## CoV7 [No. 139]
DFT-r2SCAN results
energy of formation: -0.07 eV/atom

## CuPt2NiAl4 [Pmmm]
DFT-r2SCAN results
energy of formation: -0.73 eV/atom

## TiPdIn [P-62m]
DFT-PBEsol results
energy of formation: -0.47 eV/atom

## Zr5Ti3N8 [P4/mmm]
DFT (LDA) results
remark: doubtful: it includes the strain energy of another functional's geometry
energy of formation: -2.13 eV/atom

## F5LaSr [No. 15]
DFT-HSE06 results
energy of formation: -4.21 eV/atom

## Hf2N2Se [Immm]
DFT (LDA) results
remark: doubtful: it includes the strain energy of another functional's geometry
energy of formation: -1.83 eV/atom

## Ba4Bi4Ca3Sr [No. 121]
PET-OMat-S (machine-learned potential) results
energy of formation: -0.74 eV/atom

## HfZr2ZnP [Cmc21]
GAM results
remark: doubtful: it relaxed to a cell whose proportions differ from the given one's by over 8%
energy of formation: -0.40 eV/atom

## La5NO2S3Se [No. 8]
DFT-PBEsol results
energy of formation: -2.54 eV/atom

## AgClCoCs2I5 [No. 8]
DFT (LDA) results
remark: doubtful: it includes the strain energy of another functional's geometry
energy of formation: -1.01 eV/atom

## Ge8S3Se3Sn2Te4 [No. 38]
DFT-PBEsol results
energy of formation: -0.19 eV/atom

## AuCuPd5Sn [No. 38]
DFT-r2SCAN results
energy of formation: -0.29 eV/atom

## Co2FeNi [No. 99]
DFT-HSE06 results
remark: doubtful: it includes the strain energy of another functional's geometry
energy of formation: -0.07 eV/atom

## Sc2Ni3Si [P63/mmc]
SOGGA results
remark: doubtful: it includes the strain energy of another functional's geometry
energy of formation: -0.79 eV/atom

## FeRuSnZr [No. 216]
MACE-MPA-0 (machine-learned potential) results
energy of formation: -0.37 eV/atom

## AlLa2Si [No. 38]
DFT-r2SCAN results
energy of formation: -0.66 eV/atom

## Fe4MnNi2Pt [No. 8]
DFT (LDA) results
remark: doubtful: it includes the strain energy of another functional's geometry
energy of formation: 0.09 eV/atom

## Fe5MnNi3Pd [No. 99]
DFT-PBEsol results
remark: doubtful
energy of formation: 0.00 eV/atom

## In2SSe [No. 31]
r²SCAN+D3(BJ) results
energy of formation: -0.71 eV/atom

## Ag6Al [No. 148]
DFT-HSE06 results
remark: doubtful: it includes the strain energy of another functional's geometry
energy of formation: -0.03 eV/atom

## La8S3Sb5 [No. 166]
DFT-PBEsol results
energy of formation: -1.59 eV/atom

## GaHf6InN [No. 216]
DFT-HSE06 results
remark: doubtful: it includes the strain energy of another functional's geometry
energy of formation: -0.56 eV/atom

## Ge2SbSe3 [No. 11]
rVV10 results
energy of formation: -0.15 eV/atom

## marrite (AgAsPbS3)
DFT-HSE06 results
energy of formation: -0.32 eV/atom

## GeRhTi [No. 194]
DFT-PBEsol results
energy of formation: -0.79 eV/atom

## antifluorite dicalcium stannide
DFT-r2SCAN results
energy of formation: -0.76 eV/atom

## Ni2Al [Pnma]
mBEEF results
energy of formation: -0.59 eV/atom

## Ga3InN4 [No. 121]
MACE-MPA-0 (machine-learned potential) results
energy of formation: -0.36 eV/atom

## Cu3Zr4 [No. 139]
DFT-r2SCAN results
energy of formation: -0.13 eV/atom

## Ba2Sr3Au2O8 [Fmm2]
PBEsol+D3(BJ) results
remark: doubtful: it includes the strain energy of another functional's geometry
energy of formation: -2.23 eV/atom

## Cd2Cu4Se7Si2Te [No. 8]
DFT-PBEsol results
energy of formation: -0.24 eV/atom

## Al2Ni5Pt [No. 139]
DFT-HSE06 results
energy of formation: -0.58 eV/atom